Simulation summary

Within HSE06, the (110) surface of Cu8Sb (space group I4/mmm) (11.0 Å film) is found to have a DOS within ~0.2 eV of EF of 0.236 states/eV per atom.
Within PBEsol, a (11-20) film of NbInS2 (about 8 Å thick, with Sb for the outermost Nb) is found to have a DOS within ~0.2 eV of EF of 0.128 states/eV per atom.